Computed values

## CuHgTlTe3 (Cm, No. 8)
r2SCAN meta-GGA results
mean distance from the Tl site to its 4 nearest neighbours: 2.907 Å

## Hf2C (P-3m1)
r2SCAN+SOC results
volume: 16.4 Å³/atom

## SrZnAsI (R-3m, No. 166), constrained to the CaZnAsI lattice
r2SCAN+rVV10 results
calculated band gap: 0.96 eV

## Al5Sb3Te3 (Pmm2, No. 25)
DFT (PBEsol) results
formation energy: -0.23 eV/atom

## SnGeSi (P3m1, No. 156), ε_biax = +2% in the (0001) plane
revTPSS results
density of states within about 0.2 eV of the Fermi level: 0.045 states/eV per atom

## LaPtAsO6 (P312, No. 149), constrained to the LaPtSbO6 lattice
DFT-LDA results
static dielectric constant: 16.8

## Al2WO6 (P-31m, No. 162), at 7.5 gigapascals
r2SCAN meta-GGA results
volume: 9.1 Å³/atom

## MgTlF3 (Pm-3m), at 4 GPa
HSE06 hybrid DFT results
calculated smallest direct gap: 5.326 eV